{"formula": "CuTcOCl3", "sg": "Pmmn", "xc": "r²SCAN+rVV10", "calculated density [g/cm3]": 4.26, "signed distance to the hull of all other phases (positive above) [meV per atom]": 87, "cohesive energy (E_coh) [eV/atom]": 3.91, "electronic density of states at the Fermi level N(EF) [per eV per atom]": 0.35}
{"formula": "K3InBr4", "sg": "Pm-3m", "xc": "r2SCAN", "calculated density [g/cm3]": 3.17, "signed distance to the hull of all other phases (positive above) [meV per atom]": 9, "cohesive energy (E_coh) [eV/atom]": 2.96}
{"formula": "LiCrSe2", "sg": "P-3m1", "xc": "r2SCAN", "calculated density [g/cm3]": 4.88, "signed distance to the hull of all other phases (positive above) [meV per atom]": -61, "cohesive energy (E_coh) [eV/atom]": 3.65}
{"formula": "CsK", "sg": "Fm-3m", "xc": "PBE", "calculated density [g/cm3]": 1.37, "signed distance to the hull of all other phases (positive above) [meV per atom]": 108, "cohesive energy (E_coh) [eV/atom]": 0.69, "electronic density of states at the Fermi level N(EF) [per eV per atom]": 1.02}